r2SCAN meta-GGA run on KLiMgO2 in C2/m finished: computed lowest direct band-gap energy E_dir = 4.310 eV
DFT-LDA run on Cu3BS4 in I-42m finished: cell volume per atom = 15.0 Å³/atom
HSE06 hybrid DFT run on MoPt4 in I4/m, no. 87, under biaxial strain of -0.5% in the (001) plane finished: lowest Γ-point phonon frequency excluding acoustic modes (imaginary reported as negative) = 116.4 cm^-1
rVV10 run on Cr4Ru in I4/m, no. 87, under biaxial strain of -1% in the (001) plane finished: DOS within ~0.2 eV of EF = 1.171 states/eV per atom
DFT (PBEsol) run on YLuO2H2 in P-4m2, no. 115 finished: electron effective mass = 0.67 mₑ
MACE-MPA-0 (machine-learned potential) run on La3Ni2Au in P4/mmm, no. 123 finished: lowest Γ-point phonon frequency excluding acoustic modes (imaginary reported as negative) = 17.45 cm^-1
DFT (PBEsol) run on Hf2InN in P63/mmc finished: E_form = -1.13 eV atom⁻¹
DFT (PBEsol) run on BaSrCa2P2O in I4mm, +1% uniaxial strain along [001] finished: cell volume per atom = 24.1 Å³/atom
rev-vdW-DF2 run on LiGaS2 in I-42d finished: bulk modulus K = 45 GPa
PET-OMat-S (machine-learned potential) run on ordered Ti0.5Zr1.5Pd in P4mm, no. 99 finished: maximum zone-centre phonon frequency ω_max of the modelled cell = 243.2 cm^-1
DFT (PBEsol) run on Hf2TiMnAl3 in P6mm, no. 183, [11-20] axis strained uniaxially by -1% finished: lowest Γ-point phonon frequency excluding acoustic modes (imaginary reported as negative) = 116.2 cm^-1
r2SCAN meta-GGA run on AlB2P2As in Imm2 finished: cell volume per atom = 15.0 Å³/atom
DFT (PBEsol) run on CsLuSeTe in R3m, no. 160 finished: harmonic mean of the directional hole effective masses = 0.322 mₑ, G_VRH = 21.36 GPa, E_VRH = 53.25 GPa, c11 = 62.33 GPa, c12 = 16.98 GPa
DFT (PBEsol) run on CdInSbTe in R3m finished: E_form = -0.22 eV atom⁻¹
r2SCAN meta-GGA run on TiMo3B4 in Pmm2, no. 25 finished: DOS within ~0.2 eV of EF = 0.360 states/eV per atom
HISS+SOC run on CsMgAgS2 in Cmme, no. 67, (010) biaxial strain, ε∥ = +3%, ε⊥ = 0 finished: computed lowest direct band-gap energy E_dir = 3.800 eV, strain energy per atom = 8.002 meV/atom, average of the two in-plane principal stresses (tension taken as positive) = 1.423 GPa